compound  system  theory  remark  result
amorphous SiO$_2$ with a methylated surface, used as a model of SiOCH, having 2.8 Si-CH$_3$ and 1.4 OH per square nanometer  reaction O-H* + SiMe3(NHSiMe3) → O-SiMe3* + SiMe3(NH2) (SiMe3(NHSiMe3) = hexamethyldisilazane), 1.45 nm² cell  ωB97M-V//r2SCAN+rVV10  r2SCAN+rVV10 missed its lab check on barriers; one patch of a glass that a learned potential made; the slab may have a lower form  transition-state energy relative to the adsorbed state 0.78 eV; transition-state energy referenced to the reactants at infinite separation -0.22 eV
Si(110), with one H on each top Si atom  etch step (*Si)(*SiH)2SiH + HBr(g) → (*Si)(*SiH)2SiBr + H2(g) (HBr replacing H), 1.25 nm² cell  rev-vdW-DF2//r2SCAN+rVV10  r2SCAN+rVV10 missed its lab check on barriers  ΔE‡ relative to the adsorbed reactants 1.11 eV; ΔE‡ measured from the separated reactants 0.97 eV; E(TS) − E(adsorbed products) 1.13 eV